Crystal  Space group  Functional  Bulk modulus [GPa]
AlCNSi  P3m1  r2SCAN  217
C10H4Cl2N2S  P-1  r2SCAN+rVV10  12
LaPdSb3 (lanthanum palladium antimonide)  Pbcm  r2SCAN+rVV10  75
intermetallic SrNb2Ir2  I4/mmm  r2SCAN  141
TiNbCu2Ge4 (titanium niobium copper germanide)  P4mm  r2SCAN  140
Br2Cs2F2Yb  I4/mmm  r2SCAN+rVV10  27
intermetallic BaPd  P63/mmc  r2SCAN  41
C9H16N2O3  P-1  r2SCAN+rVV10  15
S2Sc4SeSi  P2/m  r2SCAN  91
SmCoAsO  P4/nmm  r2SCAN  107
SrIrSiO6  P312  r2SCAN  124
LaYB12  P4/mmm  r2SCAN  180